{"formula": "CoSi2", "sg": "Fm-3m", "case": "brittle cleavage along a (111) sheet of Re solutes occupying Co lattice sites, fluorite-type structure, 2.05 Re per nm² (1 per 4 primitive surface cells), charge-neutral cell, cleaved between atomic planes 1.53 Å apart, Si-terminated on both sides", "xc": "r2SCAN+rVV10 on r2SCAN geometries", "remark": "not checked against measurements", "E_seg per Re atom (bulk → relaxed cleavage surface, negative values weaken cohesion) [eV]": -0.69, "relative change in relaxed work of separation with respect to the pure crystal [%]": -5.9, "relaxed work of separation W_sep (both surfaces combined) [J/m^2]": 3.61}